Calculated properties

Task: estimate the r2SCAN on r2SCAN+rVV10 geometries result for intact adsorbed HCl on a-Al2O3 (7.2 F/nm²) (adsorbate coverage of 0.90 per nm²) (remark: one small patch, and a learned potential made the glass; the surface is metastable, as it has a lower form; a bond of the surface opens).
Answer: ΔE_vac relative to the adsorbate-free surface -0.01 eV

Q: What does a collision-limit estimate on CCSD(T)//PBE0-D3(BJ) give for the gas-phase reaction Zr(NMe2)(OH)3 → Zr(NMe2)(OH)2 + OH (remark: not checked against measurements)?
A: The upper-bound log10 k(p→∞) at 200 °C, with k in s⁻¹ is -39.9, the upper-bound log10 k(p→∞) at 300 °C, with k in s⁻¹ is -30.1 and the upper-bound log10 k(p→∞) at 400 °C, with k in s⁻¹ is -23.1.

Q: What does ωB97M-V without VV10//ωB97X-D3(BJ) give for gaseous SeBr3 (name: selenium tribromide)?
A: The net dipole moment is 1.00 D.

Task: estimate the PBE0-D3(BJ)//ωB97X-D3(BJ) result for gaseous Zr(NEt2)2 (name: bis(diethylamido)zirconium) (remark: not checked against measurements).
Answer: vertical detachment energy of the anion 0.32 eV

Q: What does transition-state theory on rev-vdW-DF2//r2SCAN+rVV10 give for (cyclopentadienyl)tris(dimethylamido)hafnium adsorbed on Ru(0001) precovered with one monolayer of H in threefold fcc hollows (cell footprint 1.01 nm², gas pressure set to 10 Pa) (remark: not checked against measurements; a lower, reacted state exists; another reaction may be faster)?
A: The log₁₀ of the equilibrium fractional surface coverage of the undissociated molecule at 250 °C, reactions excluded is -7.8.

Q: What does PBE0-D3(BJ)//ωB97X-D3(BJ) give for the gas-phase dissociative ionization e⁻ + GeMe2Br2 → GeMeBr2 + CH3⁺ + 2 e⁻ (remark: not checked against measurements)?
A: The minimum energy thermochemically required for the reaction at 0 K is 13.18 eV.

Task: estimate the PBE0-D3(BJ)/SMD//B3LYP-D4 result for the aqueous reaction H2O2 + H12Si6 (SMILES [SiH2]1[SiH2][SiH2][SiH2][SiH2][SiH2]1) → H2O + H12OSi6 (SMILES O1[SiH2][SiH2][SiH2][SiH2][SiH2][SiH2]1) (undissociated molecules at 1 mol/L in pure water, no explicit solvent) (remark: checked against only a few measurements).
Answer: free energy of reaction ΔGr (T = 25 °C) -450.8 kJ mol⁻¹

Q: What does PBEsol ΔSCF on r2SCAN+rVV10 geometries give for a surface O atom (bonded to Si, and to Ta of the adsorbate; 0.3 Å below the adsorbate-free surface's top heavy atom) beside the adsorbed product of the step O-H* + TaCl5 → O-TaCl4* + HCl on α-cristobalite SiO2(101) with 4.9 Q³ silanols/nm² (adsorbate coverage of 0.61 per nm²) (remark: its lab check passed, but had no case like this; the product may have lower forms)?
A: The O 1s core-level binding energy (CLBE, from the surface's pre-adsorption vacuum level, aligned to one measured peak) is 537.44 eV and the ΔBE(O 1s) vs. the substrate peak is -0.50 eV.

Task: estimate the r²SCAN result for molecular N2 trapped interstitially in an amorphous In/Ga/Zn oxide, In:Ga:Zn = 2:3:1 (site-averaged next to voids, Fermi level at Ec, reference state: gaseous N2) (remark: a learned potential made the glass; not checked against measurements; without dispersion).
Answer: E^f (q = 0) 0.92 eV

Task: estimate the r²SCAN result for a pair made of gallium-site boron and hydrogen in an interstitial position (B_Ga–H_i) in GaN (charge +1, Cs symmetry, local vibrational mode: the highest of 13, mainly a stretch of N-H).
Answer: H→D isotope shift of the defect's harmonic vibrational frequency -954.2 cm-1, harmonic isotopic frequency ratio ω_H/ωD (D substituted for the H atom of the defect) 1.373 and harmonic ¹⁴N → ¹⁵N isotope shift for an N atom 1.01 Å from the defect H atom -6.9 cm-1

Q: What does ωB97X-D3(BJ) give for gaseous WO2Cl2⁺ (doublet, cation of: dichlorodioxotungsten)?
A: The Hirshfeld partial charge on tungsten is 0.93 e, the lowest Hirshfeld (stockholder) charge at any one oxygen centre is -0.12 e, the most positive oxygen Hirshfeld atomic charge is -0.02 e, the net charge on each Cl atom from Hirshfeld population analysis is 0.10 e, the unpaired spin population on tungsten from Hirshfeld analysis is -0.10 and the lowest Hirshfeld spin population on a single O atom is 0.27.

Task: estimate the r2SCAN ΔSCF result for an In atom (neighbours O at 1.99, 2.02, 2.09 and 2.16 Å; nearest metal In at 3.04 Å; 2.07 Å from the defect) at an O vacancy (charge +2; the missing O was bonded to 4 In; nearest metals In at 2.1 Å, In at 2.3 Å, In at 2.3 Å, In at 2.6 Å and Zn at 3.0 Å) in non-crystalline In-Zn oxide of metal composition In:Zn = 1:1 (remark: not checked against measurements; a learned potential made the glass; without the cell's charged background, about 0.2 eV higher per unit of positive charge).
Answer: EB(In 3d) − ⟨EB(In 3d, defect-free film)⟩ 0.32 eV

Q: What does r2SCAN+rVV10 give for SiH2I2 on H-terminated Si0.5Ge0.5(100)-(2×1), with one H per dimer atom (molecularly adsorbed at 0.82 per nm²) (remark: one random arrangement of the alloy)?
A: The Q_Bader(adsorbate), net is 0.00 e and the E_vac(after adsorption) − E_vac(before adsorption) is 0.10 eV.

Task: estimate the ωB97M-V/C-PCM//B3LYP-D4 result for Si–H bond breaking by F⁻ attack on SiH(GeH3)F-H in water (cluster model for SiGe) (3 extra explicit H2O, [etchant] = 1 M, associative pathway) (remark: this method missed its lab check).
Answer: Gibbs energy of activation at 25 °C taken as the largest increase from the reactants or any preceding minimum 97.5 kJ mol⁻¹ and log10 k (Eyring, per bond, k in s⁻¹, 25 °C, 1 M etchant) -4.3

Task: estimate the LC-ωPBE-D3(BJ)/SMD//B3LYP-D4 result for the aqueous cleavage of the Si-B bond of SiH2(OH)-BH3⁻ (a cluster model of boron-doped silicon) by water (3 further explicit waters, in pure water, an alternative to the lowest path found, direct path with no adduct) (remark: this method missed its lab check).
Answer: Gibbs energy of activation at 25 °C taken as the largest increase from the reactants or any preceding minimum 138.8 kJ mol⁻¹

Task: estimate the r²SCAN result for an O atom (bonded to 3 Ga; 3.48 Å from the defect) at an O vacancy holding one H (charge -1; as H on metal; the missing O was bonded to 3 Ga; nearest metals Ga at 1.3 Å, Ga at 1.8 Å, Ga at 2.5 Å, Ga at 3.0 Å and Ga at 3.1 Å) in amorphous Ga2O3 (remark: such values missed their lab check; a learned potential made the glass; metals trap two of the electrons, and in HSE06 such forms are almost never as stable as charge +1).
Answer: ¹⁷O quadrupolar coupling constant C_Q 6.06 MHz and EFG asymmetry parameter η 0.26